DFT results

With r2SCAN meta-GGA, we obtain for Ni on Ti's site in anatase TiO2 in I41/amd (net spin 1 μB at charge +1 and 0 μB at charge 0) (remark: the same atoms are lower as another defect; from an extrapolated curve; such barriers missed their lab check, and real ones can be far lower) a Marcus barrier for electron capture in charge state +1 of 0.53 eV.
With HSE06 hybrid DFT, we obtain for Sc on Hf's site in HfO2 in Pca21 (charge +1, spin 1, about C1 symmetry, nucleus: O with 3 Hf at 2.02 to 2.22 Å, 2.57 Å from the atom with the most spin) (remark: a lower, rearranged state exists; the electron may be partly the host's own) a p-orbital spin population in the atom's PAW sphere of 0.077 electrons.
Calculations on a bismuth-on-boron substitution in NbB2 in P6/mmm with r2SCAN meta-GGA (remark: not checked against measurements; the ideal crystal is unstable in this method) yield a heat of solution of bismuth (references: bulk Bi and bulk B) of 12.16 eV.
With PBEsol on rescaled r²SCAN geometries, we obtain for O trapped at a vacancy of C in Mo2C in Pbcn (remark: not checked against measurements; the lowest interstitial has a host atom off its site, which may take a high barrier to reach; in the undisturbed crystal it would dissolve less, bind to vacancies more strongly and perhaps move faster) a log10 of the vacancy-to-host-atom ratio at which half of the oxygen is trapped at 100 °C of -20.5, a log10 of the vacancy-to-host-atom ratio at which half of the oxygen is trapped at 400 °C of -11.5 and a log10 of the vacancy-to-host-atom ratio at which half of the oxygen is trapped at 800 °C of -7.4.
Calculations on a tantalum-on-aluminum substitution in corundum (Al2O3) (total spin moment of 3 μB in the -1 charge state and 2 μB in the -2 charge state) with HSE06 hybrid DFT (remark: one vibration describes it poorly; from an extrapolated curve; such barriers missed their lab check, and real ones can be far lower) yield a Marcus barrier for electron capture in charge state -1 of 0.50 eV.
Calculations on the gas-phase ligand exchange NiH(tmeda)Cl + SiH4 → NiH2(tmeda) + SiH3Cl (tmeda: tetramethylethylenediamine) with PBE0-D3(BJ)//ωB97X-D3(BJ) (remark: not checked against measurements; a ground state's spin is unsure) yield a reaction enthalpy ΔHr (298 K) of 66.2 kJ/mol.
Calculations on B substituting for Si, plus added H, near the SiO2/Si(001) interface in structural model 3 (at a depth of 3.5 Å in the Si from interface 1) with HSE06 hybrid DFT (remark: one site in one model; this method missed its lab check) yield a Fermi-contact term A_iso for Si-29, atom of highest spin density, q = -1 of -183.9 MHz.
With r²SCAN+rVV10, we obtain for a single W adatom on Ta(100) (remark: this method missed its lab check on metal adatoms) an energy change on adsorbing an isolated atom on the surface (negative if bound) of -7.321 eV.
Calculations on the reaction Cu(P(CH3)3)(acac)* → Cu(P(CH3)3)* + acac* on Al-terminated θ-CuAl2(001) precovered with 5.5 CH3 per nm² (1.83 nm² cell, acac: acetylacetonate) with harmonic transition-state theory on optB88-vdW//rev-vdW-DF2 (remark: the same calculation in rev-vdW-DF2 missed its lab check on clean surfaces' barriers; the surface itself rearranges; the layer rearranges into a higher form than its reference, and a lower one may exist; only an estimate, as no saddle converged; may be too fast, as any rise to the separated fragments isn't counted) yield a log10 of the reactive uptake coefficient at 300 °C, excluding site blocking by the layer of 0.0.
With HISS, we obtain for the Cl_O defect in a-In-Ga-Zn-O with a cation ratio of In:Ga:Zn = 1:2:1 (remark: a learned potential made the glass; not checked against measurements; the sites that gave a value needn't be typical) a standard deviation over sites of the Fermi level, counted upwards from the conduction band minimum, at which the ion takes two electrons and parts into a neutral O vacancy and a distant ion (charge +1) of 0.42 eV.
With DD-r²SCAN, we obtain for an antimony-on-nitrogen substitution in 2H-AlN (total spin moment of 1 μB in the +1 charge state and 0 μB in the 0 charge state) (remark: such values missed their lab check) a vertical emission energy for radiative capture of an electron by the defect in charge state +1 of 3.37 eV, a vertical defect-to-conduction-band transition energy, initial charge 0 of 4.94 eV, a vertical emission energy for radiative hole capture at charge state 0 of 1.71 eV and a vertical absorption energy for exciting a valence band electron to the defect at charge +1 of 3.28 eV.
With r²SCAN+rVV10//rev-vdW-DF2, we obtain for the reaction MoCp2Cl2* → MoCpCl2* + (Cp)* on Mo(110) precovered with 1.7 (Cp) per nm² (cell cross-section 1.75 nm^2) (remark: the same calculation in rev-vdW-DF2 missed its lab check on clean surfaces' barriers; an adsorbed state may be short-lived; the path may rise further; only an estimate, as no saddle converged) an activation energy from the adsorbed reactant of 0.68 eV.